Calculated properties

PET-OMat-S+D3(BJ) (machine-learned potential) predicts that a sheet of AgGaP₂S₆ (space group C2, monoclinic) (1 layer thick) has a cleavage energy of 0.30 J/m^2.
DFT (r2SCAN) predicts that the Sc₃Co₂Zn(101) surface (space group P4/mmm, tetragonal) (film thickness 11.8 Å) has a mean density of states in a window of roughly ±0.2 eV centred on E_F of 0.794 states/eV per atom.
DFT-PBEsol predicts that a P_{O} center (3-fold site) in β-AgGaO₂ (site fraction 1/16) has a calculated HOMO-LUMO gap of 0.000 eV.
MACE-MPA-0 (machine-learned potential) gives a neutral V_{Ba} center (next to 9 Ba, 2 In and 2 Mg) in Ba₆Mg₂In (space group Fmmm, orthorhombic) (pure-element reservoirs, 27-atom supercell) a formation energy E_f of 1.15 eV.